Calculated properties

PBEsol gives a Ga(Si) center (site 3 of 5) in Ge2Si5C (P3m1) (1 in 20) a near-Fermi-level density of states (DOS, window half-width ≈ 0.4 eV) of 0.121 states/eV per atom.
OFR2 predicts that Bi2NdO4I (P4/mmm) has a near-Fermi-level density of states (DOS, window half-width ≈ 0.4 eV) of 0.304 states/eV per atom, a spin polarization P close to the Fermi level of 99.21 % and a maximum site-projected spin moment of 2.263 μ_B.
r2SCAN gives a P(Sb) center (site 1 of 6) in AlGaIn4Sb6 (Pmm2) (1 in 12) (remark: doubtful) a near-Fermi-level density of states (DOS, window half-width ≈ 0.4 eV) of 0.347 states/eV per atom.
LAK gives a Hf(Ta) center (site 3 of 3) in TaTiC2 (P4mm) (1 in 12) a near-Fermi-level density of states (DOS, window half-width ≈ 0.4 eV) of 0.253 states/eV per atom.